Relaxed structures from a DFT study of interstitial F at the Si core of the 90° Shockley partial in SiC (F-43m)

They can include metastable forms and reference structures, such as a clean host or a free molecule. Learned potentials proposed many of the starting structures, and made any amorphous part.

The defect in the dipole's cell (C288FSi288, charge +3), relaxed in r2SCAN:
577
Lattice="15.0888 -15.1411 0.0158 16.9147 15.1411 -0.0209 0 0 12.3218" pbc="T T T"
C 15.691 -12.918 0.018
Si 17.42 -12.251 0.02
C 12.05 -10.417 0.015
C 17.382 -10.38 0.014
Si 13.827 -9.776 0.014
Si 19.128 -9.715 0.01
C 8.447 -7.88 0.02
C 13.824 -7.883 0.009
C 19.133 -7.856 0.006
Si 10.249 -7.255 0.008
Si 15.605 -7.249 0.008
Si 20.904 -7.244 0.004
C 15.65 -5.361 0.004
C 20.93 -5.378 0.006
Si 22.703 -4.783 0.023
Si 6.659 -4.654 0.009
Si 17.437 -4.728 0.003
C 22.756 -2.901 0.023
C 27.846 -2.921 0.009
C 6.657 -2.671 0.003
Si 2.88 -2.196 0.023
C 14.293 -0.319 0.002
Si 0.762 0.334 0.019
Si 5.694 0.564 0.048
C 16.274 2.212 -0.004
C 27.262 2.156 0.009
C 5.811 2.351 -0.003
Si 18.084 2.848 -0.007
Si 29.031 2.829 -0.001
Si 12.796 2.86 -0.006
C 12.839 4.729 0.001
C 18.155 4.74 0
C 23.549 4.686 0.031
Si 25.35 5.328 0.007
Si 14.62 5.364 0
Si 19.956 5.364 0.006
C 9.337 7.232 -0.001
C 14.63 7.243 0.005
C 19.98 7.272 0.004
Si 11.105 7.848 0.019
Si 16.401 7.884 0
Si 21.774 7.906 0.009
C 11.082 9.707 0.048
C 16.368 9.774 -0.002
C 21.772 9.838 -0.001
Si 12.828 10.351 0.007
Si 18.132 10.409 -0.004
C 18.04 12.305 -0.009
Si 14.468 12.905 -0.014
C 2.583 -0.297 0.06
Si 23.542 2.757 0.067
Si 24.525 -2.325 0.171
C 25.056 -0.502 0.608
C 26.587 -0.496 1.319
C 20.015 -10.331 1.547
C 16.489 -7.877 1.549
C 21.775 -7.876 1.542
Si 18.257 -7.237 1.549
C 12.976 -5.359 1.549
C 18.295 -5.362 1.543
Si 9.396 -4.706 1.535
Si 14.782 -4.733 1.545
Si 20.071 -4.747 1.546
C 20.155 -2.867 1.538
C 9.468 -2.795 1.509
C 14.891 -2.841 1.544
Si 11.35 -2.198 1.532
Si 16.709 -2.204 1.536
C 22.175 -0.38 1.488
C 11.629 -0.305 1.532
C 16.939 -0.318 1.522
Si 13.461 0.329 1.531
Si 18.768 0.314 1.496
Si 30.154 0.313 1.519
Si 8.459 0.52 1.481
C 13.62 2.21 1.534
C 18.959 2.202 1.526
C 3.236 2.262 1.547
C 8.377 2.313 1.518
Si 15.419 2.848 1.534
Si 20.796 2.808 1.533
Si 10.189 2.908 1.537
C 15.487 4.733 1.539
C 20.847 4.715 1.543
C 26.241 4.666 1.542
C 10.197 4.755 1.535
Si 6.688 5.422 1.523
Si 11.98 5.364 1.544
Si 17.275 5.37 1.539
C 17.295 7.264 1.541
Si 13.746 7.865 1.547
Si 19.079 7.898 1.542
C 13.714 9.742 1.549
C 19.059 9.803 1.537
Si 15.463 10.391 1.538
Si 20.842 10.445 1.539
C 15.373 12.278 1.527
Si 17.106 12.929 1.53
C 16.873 14.823 1.532
C 13.043 -12.935 1.552
Si 14.793 -12.286 1.559
C 14.731 -10.402 1.555
Si 11.127 -9.81 1.557
Si 16.491 -9.756 1.557
C 11.134 -7.893 1.553
Si 12.932 -7.26 1.551
Si 23.548 -7.289 1.552
Si 7.549 -7.235 1.561
C 23.545 -5.447 1.559
C 7.566 -5.287 1.553
Si 25.295 -4.839 1.626
C 3.87 -2.777 1.556
Si 21.93 -2.27 1.553
Si 26.965 -2.332 1.557
Si 5.676 -2.137 1.566
C 5.458 -0.234 1.633
Si 3.386 0.401 1.583
Si 26.262 2.725 1.555
Si 4.938 2.973 1.573
Si 22.655 5.33 1.569
C 11.981 7.225 1.555
C 22.672 7.261 1.552
C 25.265 -2.999 1.715
C 24.382 2.108 1.657
Si 23.921 0.232 1.87
C 9.049 -0.296 2.994
C 29.269 -0.339 3.016
Si 21.345 0.27 3.017
Si 27.391 0.263 2.966
C 15.702 -12.92 3.097
Si 17.434 -12.261 3.118
C 12.046 -10.425 3.093
C 17.385 -10.388 3.097
Si 13.824 -9.781 3.093
Si 19.132 -9.731 3.102
C 8.444 -7.883 3.1
C 13.825 -7.889 3.089
C 19.128 -7.872 3.09
Si 15.606 -7.252 3.088
Si 20.893 -7.262 3.087
Si 10.243 -7.249 3.094
C 15.652 -5.365 3.083
C 20.907 -5.412 3.086
C 10.273 -5.325 3.09
Si 22.673 -4.842 3.092
Si 6.66 -4.652 3.102
Si 12.095 -4.721 3.089
Si 17.437 -4.73 3.083
C 22.68 -3.019 3.089
C 27.849 -2.908 3.103
C 12.181 -2.815 3.093
C 17.544 -2.846 3.076
C 6.663 -2.666 3.105
Si 2.881 -2.199 3.093
Si 8.604 -2.157 3.055
Si 14.037 -2.203 3.083
Si 19.335 -2.22 3.075
C 2.63 -0.301 3.1
C 14.259 -0.315 3.08
C 19.551 -0.333 3.051
Si 0.796 0.334 3.078
Si 16.097 0.325 3.067
Si 10.85 0.354 3.086
C 10.996 2.228 3.068
C 16.275 2.211 3.069
C 21.658 2.159 3.095
C 27.236 2.162 3.068
C 5.798 2.38 3.097
Si 18.086 2.843 3.068
Si 29.02 2.818 3.065
Si 12.787 2.854 3.077
Si 7.546 2.992 3.083
C 12.838 4.728 3.082
C 18.156 4.737 3.076
C 23.544 4.684 3.13
C 7.568 4.82 3.062
Si 25.349 5.324 3.089
Si 9.34 5.4 3.08
Si 14.618 5.362 3.081
Si 19.957 5.359 3.082
C 9.339 7.246 3.081
C 14.629 7.242 3.084
C 19.979 7.269 3.081
Si 11.109 7.845 3.102
Si 16.399 7.883 3.081
Si 21.774 7.904 3.088
C 11.093 9.694 3.129
C 16.366 9.772 3.077
C 21.771 9.837 3.08
Si 12.828 10.355 3.095
Si 18.13 10.408 3.076
C 18.039 12.303 3.065
Si 14.462 12.914 3.058
Si 23.531 2.757 3.186
Si 24.361 -2.348 3.267
Si 6.001 0.548 3.28
C 23.846 -0.514 3.731
C 22.308 -0.501 4.403
Si 8.094 0.524 4.358
C 13.028 -12.94 4.626
Si 14.787 -12.295 4.635
C 14.727 -10.408 4.634
C 20.018 -10.347 4.647
Si 11.145 -9.788 4.635
Si 16.488 -9.761 4.636
C 11.144 -7.882 4.63
C 16.487 -7.881 4.63
C 21.775 -7.872 4.629
Si 12.938 -7.255 4.627
Si 23.548 -7.28 4.64
Si 7.546 -7.24 4.641
Si 18.254 -7.241 4.63
C 12.982 -5.359 4.621
C 18.291 -5.369 4.625
C 23.547 -5.43 4.645
C 7.556 -5.301 4.64
Si 20.065 -4.76 4.624
Si 9.375 -4.684 4.636
Si 14.785 -4.732 4.621
C 20.142 -2.89 4.619
C 3.813 -2.826 4.629
C 14.898 -2.843 4.613
C 9.412 -2.746 4.64
Si 21.913 -2.327 4.611
Si 26.96 -2.274 4.634
Si 5.578 -2.151 4.64
Si 11.311 -2.17 4.647
Si 16.71 -2.203 4.613
C 26.731 -0.383 4.551
C 16.937 -0.317 4.601
Si 13.445 0.339 4.63
Si 18.746 0.318 4.593
Si 30.136 0.309 4.571
C 3.239 2.239 4.636
C 13.632 2.217 4.613
C 18.947 2.207 4.611
C 8.431 2.33 4.583
Si 15.426 2.849 4.611
Si 20.776 2.821 4.619
Si 26.332 2.805 4.64
Si 10.195 2.912 4.613
C 15.49 4.734 4.618
C 20.838 4.723 4.627
C 26.276 4.71 4.625
C 10.211 4.767 4.612
Si 6.687 5.421 4.615
Si 11.986 5.373 4.627
Si 17.276 5.366 4.618
C 11.987 7.233 4.638
C 17.291 7.257 4.62
C 22.666 7.262 4.633
Si 13.75 7.867 4.627
Si 19.071 7.886 4.622
C 13.719 9.739 4.628
C 19.041 9.784 4.616
Si 15.464 10.394 4.617
Si 20.818 10.417 4.619
C 15.373 12.285 4.603
Si 17.109 12.929 4.604
C 16.88 14.823 4.585
Si 25.304 -4.827 4.684
C 25.28 -2.977 4.74
C 5.152 -0.278 4.702
C 11.571 -0.28 4.668
Si 3.403 0.35 4.662
C 24.553 2.141 4.743
Si 4.951 2.937 4.651
Si 22.646 5.339 4.65
Si 24.985 0.258 4.956
C 7.806 -0.286 6.034
Si 21.517 0.262 6.045
C 12.214 -2.833 6.146
Si 8.327 -2.152 6.116
Si 14.056 -2.201 6.15
Si 19.346 -2.216 6.149
C 14.317 -0.316 6.135
C 19.636 -0.334 6.095
C 29.358 -0.342 6.129
Si 16.112 0.326 6.135
Si 27.56 0.262 6.084
C 21.689 2.16 6.136
Si 7.582 2.947 6.133
C 7.573 4.793 6.144
C 18.029 12.297 6.15
Si 14.47 12.905 6.146
C 15.693 -12.924 6.176
Si 17.429 -12.268 6.179
C 12.05 -10.42 6.175
C 17.383 -10.388 6.176
Si 13.827 -9.778 6.174
Si 19.131 -9.724 6.174
C 8.445 -7.881 6.182
C 13.825 -7.886 6.168
C 19.133 -7.86 6.171
Si 10.246 -7.252 6.169
Si 15.606 -7.249 6.168
Si 20.904 -7.244 6.17
C 15.652 -5.362 6.163
C 20.93 -5.378 6.17
C 10.283 -5.336 6.157
Si 22.704 -4.784 6.184
Si 6.603 -4.703 6.178
Si 12.104 -4.728 6.158
Si 17.438 -4.726 6.162
C 22.757 -2.901 6.185
C 27.848 -2.919 6.17
C 6.526 -2.8 6.176
C 17.547 -2.84 6.154
Si 2.866 -2.204 6.175
C 2.582 -0.312 6.183
Si 0.779 0.326 6.163
Si 6.028 0.373 6.204
C 16.281 2.213 6.151
C 27.261 2.156 6.169
C 5.864 2.264 6.165
C 11.077 2.344 6.151
Si 18.085 2.846 6.151
Si 23.541 2.756 6.227
Si 29.031 2.827 6.158
Si 12.835 2.902 6.156
C 18.154 4.736 6.16
C 23.547 4.684 6.191
C 12.867 4.763 6.164
Si 25.349 5.327 6.169
Si 9.343 5.394 6.153
Si 14.634 5.38 6.162
Si 19.952 5.356 6.166
C 9.34 7.24 6.16
C 14.637 7.255 6.166
C 19.968 7.256 6.164
Si 11.107 7.853 6.181
Si 16.403 7.887 6.161
Si 21.757 7.884 6.17
C 11.084 9.712 6.208
C 16.365 9.774 6.158
C 21.734 9.792 6.162
Si 12.83 10.354 6.167
Si 18.127 10.405 6.157
Si 24.526 -2.325 6.332
Si 10.938 0.498 6.274
C 25.057 -0.502 6.77
Si 8.862 0.505 7.348
C 26.589 -0.496 7.48
C 9.434 -2.734 7.611
C 22.172 -0.38 7.649
C 8.456 2.306 7.646
C 13.041 -12.937 7.711
Si 14.792 -12.29 7.714
C 14.73 -10.404 7.713
C 20.019 -10.359 7.703
Si 11.127 -9.811 7.715
Si 16.489 -9.758 7.711
C 11.135 -7.896 7.708
C 16.488 -7.877 7.708
C 21.774 -7.884 7.707
Si 12.933 -7.262 7.707
Si 23.546 -7.291 7.713
Si 7.548 -7.236 7.724
Si 18.255 -7.235 7.707
C 12.98 -5.361 7.7
C 18.294 -5.36 7.704
C 23.544 -5.448 7.721
C 7.559 -5.292 7.712
Si 9.382 -4.677 7.672
Si 14.783 -4.731 7.701
Si 20.07 -4.745 7.708
C 20.154 -2.865 7.699
C 3.821 -2.815 7.724
C 14.897 -2.838 7.694
Si 21.929 -2.269 7.714
Si 26.966 -2.332 7.718
Si 5.6 -2.166 7.735
Si 11.375 -2.163 7.667
Si 16.713 -2.2 7.692
C 11.82 -0.308 7.689
C 16.949 -0.314 7.674
Si 13.552 0.331 7.688
Si 18.772 0.316 7.653
Si 30.158 0.311 7.676
Si 3.394 0.353 7.699
C 3.239 2.239 7.701
C 13.66 2.22 7.692
C 18.962 2.204 7.686
Si 26.262 2.725 7.716
Si 20.797 2.807 7.694
Si 4.955 2.928 7.673
Si 15.439 2.855 7.695
Si 10.214 2.95 7.684
C 15.498 4.739 7.701
C 20.847 4.714 7.704
C 26.241 4.665 7.703
C 10.219 4.791 7.701
Si 22.654 5.329 7.73
Si 6.689 5.408 7.68
Si 11.995 5.384 7.704
Si 17.28 5.371 7.7
C 11.989 7.241 7.718
C 17.293 7.261 7.702
C 22.67 7.257 7.713
Si 13.751 7.874 7.708
Si 19.073 7.889 7.703
C 13.716 9.748 7.711
C 19.043 9.788 7.7
Si 15.464 10.393 7.7
Si 20.819 10.422 7.7
C 15.372 12.279 7.689
Si 17.105 12.928 7.689
C 16.878 14.821 7.683
Si 25.294 -4.839 7.787
C 5.252 -0.268 7.76
C 24.381 2.108 7.819
C 25.266 -2.998 7.877
Si 23.92 0.232 8.031
C 9.258 -0.278 9.064
Si 27.393 0.263 9.127
Si 19.127 -9.733 9.241
C 13.824 -7.888 9.248
C 19.126 -7.874 9.245
Si 20.892 -7.265 9.245
Si 10.245 -7.247 9.243
Si 15.605 -7.25 9.247
C 15.651 -5.362 9.243
C 20.905 -5.413 9.248
C 10.278 -5.322 9.224
Si 12.102 -4.724 9.235
Si 17.436 -4.727 9.243
C 12.204 -2.823 9.227
C 17.542 -2.842 9.237
Si 14.058 -2.197 9.234
Si 19.333 -2.217 9.236
Si 8.665 -2.121 9.192
C 14.329 -0.312 9.248
C 19.549 -0.33 9.215
C 29.273 -0.339 9.176
Si 0.785 0.332 9.237
Si 11.002 0.341 9.186
Si 16.131 0.327 9.234
Si 21.344 0.272 9.179
C 11.037 2.236 9.216
C 16.288 2.214 9.236
C 27.237 2.162 9.229
C 5.805 2.337 9.245
Si 18.093 2.846 9.232
Si 29.02 2.818 9.225
Si 7.579 2.929 9.173
Si 12.814 2.863 9.228
C 12.851 4.736 9.242
C 18.16 4.739 9.239
C 7.567 4.777 9.217
Si 9.338 5.397 9.232
Si 14.627 5.367 9.24
Si 19.959 5.361 9.244
C 9.334 7.243 9.246
C 14.632 7.245 9.246
C 19.981 7.27 9.243
Si 16.401 7.884 9.242
Si 21.776 7.906 9.249
C 16.365 9.772 9.241
C 21.771 9.838 9.241
Si 18.127 10.405 9.238
C 18.031 12.3 9.234
Si 14.463 12.914 9.22
C 15.695 -12.921 9.255
Si 17.426 -12.263 9.251
C 12.046 -10.425 9.253
C 17.381 -10.39 9.252
Si 13.824 -9.781 9.252
C 8.446 -7.882 9.26
Si 22.673 -4.843 9.254
Si 6.662 -4.639 9.256
C 22.679 -3.02 9.25
C 27.849 -2.907 9.266
C 6.663 -2.651 9.259
Si 2.867 -2.204 9.258
C 2.603 -0.3 9.256
Si 5.648 0.543 9.314
C 21.658 2.16 9.257
Si 23.531 2.758 9.348
C 23.545 4.685 9.292
Si 25.35 5.325 9.251
Si 11.108 7.844 9.262
C 11.091 9.693 9.291
Si 12.828 10.355 9.257
Si 24.36 -2.348 9.429
C 23.846 -0.514 9.892
F 7.147 0.033 9.875
C 22.307 -0.501 10.565
Si 8.618 0.537 10.574
C 26.732 -0.383 10.712
Si 30.133 0.31 10.736
C 8.432 2.32 10.729
Si 10.211 2.921 10.746
C 13.027 -12.939 10.788
Si 14.785 -12.292 10.794
C 14.726 -10.406 10.794
C 20.011 -10.334 10.791
Si 11.146 -9.787 10.794
Si 16.487 -9.759 10.792
C 11.144 -7.879 10.786
C 16.485 -7.88 10.789
C 21.776 -7.881 10.787
Si 12.938 -7.254 10.787
Si 23.547 -7.282 10.8
Si 7.551 -7.234 10.801
Si 18.253 -7.24 10.786
C 12.981 -5.357 10.779
C 18.289 -5.368 10.784
C 23.546 -5.433 10.807
C 7.572 -5.287 10.793
Si 20.063 -4.76 10.784
Si 25.303 -4.828 10.845
Si 9.4 -4.702 10.774
Si 14.784 -4.731 10.782
C 20.14 -2.889 10.78
C 3.832 -2.813 10.799
C 9.486 -2.788 10.759
C 14.897 -2.841 10.778
Si 21.911 -2.326 10.772
Si 26.959 -2.275 10.795
Si 11.367 -2.198 10.776
Si 16.712 -2.2 10.778
Si 5.605 -2.144 10.805
C 11.67 -0.306 10.788
C 16.943 -0.315 10.78
Si 13.499 0.333 10.784
Si 18.75 0.32 10.763
Si 3.304 0.368 10.833
C 13.633 2.214 10.778
C 18.949 2.21 10.777
C 3.221 2.253 10.79
Si 20.778 2.824 10.783
Si 26.333 2.805 10.801
Si 15.43 2.85 10.776
Si 4.924 2.972 10.771
C 15.491 4.734 10.781
C 20.841 4.727 10.789
C 26.277 4.711 10.786
C 10.213 4.764 10.77
Si 22.649 5.343 10.813
Si 6.689 5.41 10.759
Si 11.988 5.371 10.781
Si 17.278 5.369 10.78
C 11.986 7.229 10.799
C 17.294 7.26 10.782
C 22.671 7.27 10.794
Si 13.749 7.865 10.787
Si 19.076 7.891 10.783
C 13.718 9.738 10.79
C 19.05 9.79 10.779
Si 15.464 10.394 10.779
Si 20.829 10.428 10.779
C 15.372 12.285 10.768
Si 17.107 12.931 10.769
C 16.879 14.827 10.754
C 25.28 -2.978 10.902
C 5.091 -0.248 10.881
C 24.554 2.142 10.904
Si 24.985 0.258 11.117
C 8.874 -0.261 12.215
Si 21.518 0.262 12.209
Si 27.559 0.262 12.246
C 10.287 -5.343 12.319
Si 12.107 -4.733 12.323
C 12.215 -2.835 12.319
C 17.545 -2.841 12.32
Si 8.581 -2.171 12.286
Si 14.055 -2.207 12.32
Si 19.345 -2.217 12.312
C 19.638 -0.335 12.262
C 29.355 -0.341 12.293
Si 16.103 0.324 12.314
Si 10.901 0.382 12.309
C 10.992 2.243 12.308
C 21.69 2.161 12.299
Si 7.569 2.948 12.28
C 7.566 4.783 12.299
Si 9.34 5.386 12.31
